DFT results

We ran r2SCAN+rVV10 on Tl2HgSnS4 (I-42m) and found that its enthalpy of formation is -0.43 eV atom⁻¹.

When tetragonal PuZr₂Si₂Sb₂ (I4/mmm) is calculated with GGA-PBE, the enthalpy of formation is -0.64 eV atom⁻¹.

We ran r²SCAN on hexagonal BaPd₃Al₂ intermetallic (P6/mmm) and found that its enthalpy of formation is -0.80 eV atom⁻¹.

When triclinic zirconium niobium iodide ZrNbI₅ (P1) is calculated with r2SCAN+D4, the enthalpy of formation is -0.86 eV atom⁻¹.